BaNiGa₂ [R-3m, No. 166], cell parameters taken from BaIrGa₂
functional: r2SCAN meta-GGA
ρ(300 K): 46.5 micro-ohm cm

Zr₂Cu₂Ag₂InAl [P-4m2, No. 115], cell parameters taken from Zr₂Pd₂Ag₂InAl
functional: r2SCAN meta-GGA
ρ(300 K): 26.8 micro-ohm cm

In3P2As [P-3m1]
functional: DFT (PBEsol)
ρ(300 K): 29.1 micro-ohm cm

Sc2TiB6 [P6/mmm]
functional: DFT (PBEsol)
ρ(300 K): 9.5 micro-ohm cm

Sr₂NaLaIr [P4/mmm, No. 123], cell parameters taken from Sr₂CaLaIr
functional: r2SCAN meta-GGA
ρ(300 K): 32.7 micro-ohm cm

CaRuNiGa2 [I-4m2]
functional: DFT (PBEsol)
ρ(300 K): 50.5 micro-ohm cm

RuCoNi₂Si₈ [P4/mmm, No. 123]
functional: r2SCAN meta-GGA
ρ(300 K): 19.2 micro-ohm cm

Li₃Ga [Fm-3m, No. 225]
functional: r2SCAN meta-GGA
remark: doubtful: two programs disagree under PBEsol
ρ(300 K): 14.4 micro-ohm cm

PtCu [Cmcm, No. 63]
functional: DFT (PBEsol)
ρ(300 K): 10.1 micro-ohm cm

Sc₃LiIn₃Si₂ [P-62m, No. 189]
functional: r2SCAN meta-GGA
ρ(300 K): 37.1 micro-ohm cm

Ta₄W₂Ti₃ [P-3m1, No. 164], cell parameters taken from Ta₄W₂Mo₃
functional: DFT (PBEsol)
ρ(300 K): 38.9 micro-ohm cm

MgAgZn₂ [I4/mmm, No. 139]
functional: r2SCAN meta-GGA
ρ(300 K): 7.3 micro-ohm cm

Mg3La [Fm-3m]
functional: r2SCAN meta-GGA
ρ(300 K): 19.9 micro-ohm cm

TiTa3C2P2 [P3m1]
functional: r2SCAN meta-GGA
ρ(300 K): 16.2 micro-ohm cm

LaTiPt₂Al [I-4m2, No. 119]
functional: DFT (PBEsol)
ρ(300 K): 75.4 micro-ohm cm

TaW₃ [Immm, No. 71]
functional: r2SCAN meta-GGA
ρ(300 K): 4.2 micro-ohm cm

YNiZn4 [P-6m2]
functional: DFT (PBEsol)
ρ(300 K): 25.9 micro-ohm cm

MgNi₂Si₂ [I4/mmm, No. 139]
functional: DFT (PBEsol)
ρ(300 K): 15.6 micro-ohm cm

CaCo₂Ge₂ [I4/mmm, No. 139]
functional: r2SCAN meta-GGA
ρ(300 K): 13.3 micro-ohm cm

WIr [P4/mmm, No. 123]
functional: DFT (PBEsol)
ρ(300 K): 7.2 micro-ohm cm

Mo₂W₃C₅ [Amm2, No. 38]
functional: DFT (PBEsol)
ρ(300 K): 9.8 micro-ohm cm

ScTaB₄ [P6/mmm, No. 191], cell parameters taken from ScVB₄
functional: DFT (PBEsol)
ρ(300 K): 6.1 micro-ohm cm

Pd₇Zn [Fm-3m, No. 225]
functional: r2SCAN meta-GGA
ρ(300 K): 10.7 micro-ohm cm

BaLaAu2Zn2 [P-3m1]
functional: DFT (PBEsol)
ρ(300 K): 28.1 micro-ohm cm

HfWB₂ [Amm2, No. 38]
functional: DFT (PBEsol)
ρ(300 K): 15.9 micro-ohm cm

ZrVB₄ [Immm, No. 71]
functional: DFT (PBEsol)
ρ(300 K): 10.6 micro-ohm cm

CoSnSi [F-43m, No. 216]
functional: DFT (PBEsol)
remark: doubtful: two programs disagree under PBEsol
ρ(300 K): 17.7 micro-ohm cm

TiTa2NbC4 [P4/mmm]
functional: DFT (PBEsol)
ρ(300 K): 17.2 micro-ohm cm

Sc₂S [P-3m1, No. 164]
functional: r2SCAN meta-GGA
ρ(300 K): 50.9 micro-ohm cm

LaAg₂Al₃ [P6/mmm, No. 191], cell parameters taken from LaPd₂Al₃
functional: r2SCAN meta-GGA
ρ(300 K): 14.9 micro-ohm cm

Nb2TiMo4 [R3m]
functional: r2SCAN meta-GGA
ρ(300 K): 15.4 micro-ohm cm

IrPtSn4 [P4/mmm]
functional: DFT (PBEsol)
ρ(300 K): 10.2 micro-ohm cm